copper (space group Fm-3m), (100) cleavage through a layer of interstitial F, F coverage 3.92 atoms nm⁻² or 1 per 4 primitive 1×1 cells, no net cell charge, cleavage through a 1.79 Å interlayer gap
functional: r2SCAN+rVV10 on r2SCAN geometries
remark: not checked against measurements
rigid ΔW_sep per F atom (doped minus pure crystal): -2.51 eV
maximum traction under rigid separation (estimated at the r2SCAN peak-traction opening): 15.9 GPa
estimated change in peak cohesive stress (σ_max − σ_max,pure)/σ_max,pure at the r2SCAN peak-traction opening: -37.0 %